With PET-MAD-S 1.6 (machine-learned potential), we obtain for GaAl2As3 [I-4m2] (-1% uniaxial strain along [001]) a minimum optical phonon frequency ω_min at the Γ point (imaginary modes negative) of 85.83 cm-1.
With EAM (force field), we obtain for AgCoCu [P3m1, #156] a cell volume per atom of 13.7 Å³ per atom.
With SevenNet-0 (machine-learned potential), we obtain for LiO6RbTa2 [Amm2, #38] an E_f of -2.62 eV/atom.
With PW91, we obtain for Cd4GeO8Si [P3m1, #156] a calculated direct gap E_g,dir of 1.081 eV.
With DFT-LDA, we obtain for NiFe [R-3m] an E_f of 0.02 eV/atom.
With GGA-PBEsol, we obtain for spinel cobalt chromite (under biaxial strain of -2.4% in the (001) plane, other dimensions fixed) a highest spin moment of any atom of 2.681 Bohr magnetons and a mean in-plane stress (negative in compression) of -11.05 GPa.
Calculations on Au2La3NaO6 [C2/m, #12] with MACE-MPA-0 (machine-learned potential) yield a Hill shear modulus of 26.83 GPa, a Young's modulus (Voigt–Reuss–Hill average) of 72.22 GPa, a Hill-averaged Poisson ratio of 0.346, a longitudinal acoustic velocity (polycrystalline average) of 4.189 km s⁻¹, a polycrystalline transverse sound velocity of 2.034 km s⁻¹ and a Debye temperature (elastic) of 251.4 K.
Calculations on TiSiO4 (titanium orthosilicate) [I-4, #82] with r²SCAN (remark: doubtful) yield an orientationally averaged effective hole mass (harmonic average) of 1.664 mₑ.
With rev-vdW-DF2, we obtain for MoSn2S6 [C2/m] (-1% uniaxial strain along [100]) a DOS near E_F (about ±0.2 eV) of 0.455 states/eV per atom, a degree of spin polarisation around E_F of 42.80 %, a highest spin moment of any atom of 0.537 Bohr magnetons, a total energy per atom referenced to zero strain of 0.894 meV atom⁻¹ and a tension-positive uniaxial stress of -1.246 GPa.
Calculations on a sheet of Mo2SSe3Te4W2 with r²SCAN yield a conduction-band effective mass of 0.50 mₑ.
With DFT-LDA, we obtain for Ca2HfO6Zr [Fm-3m, #225] (at 3 gigapascals) a conduction-band effective mass of 0.48 mₑ.
Calculations on tetragonal zirconium oxide (biaxially strained by -1.5% in the (100) plane) with RPBE (remark: doubtful) yield an orientationally averaged effective hole mass (harmonic average) of 1.525 mₑ.
Calculations on AlO4ScZn [R3m, #160] (biaxially strained by -1% in the (0001) plane) with PW91 yield a calculated direct gap E_g,dir of 3.313 eV.
Calculations on CdMg2S4Zn [P4mm, #99] (at 1.5 gigapascals) with GGA-PBEsol yield a cell volume per atom of 17.4 Å³ per atom.
Calculations on In2PSb [R-3m, #166] with GGA-PBEsol yield an elastic tensor component C33 of 99.52 GPa, an elastic tensor component C44 of 35.67 GPa, a Hill-averaged Poisson ratio of 0.340, a longitudinal acoustic velocity (polycrystalline average) of 3.829 km s⁻¹, a polycrystalline transverse sound velocity of 1.888 km s⁻¹ and a Debye temperature (elastic) of 219.4 K.
With MACE-MPA-0 (machine-learned potential), we obtain for NbO6Ti2 [C222, #21] a Hill shear modulus of 11.00 GPa, a Young's modulus (Voigt–Reuss–Hill average) of 31.30 GPa, a Hill-averaged Poisson ratio of 0.422, a longitudinal acoustic velocity (polycrystalline average) of 5.821 km s⁻¹, a polycrystalline transverse sound velocity of 2.132 km s⁻¹ and a Debye temperature (elastic) of 258.4 K.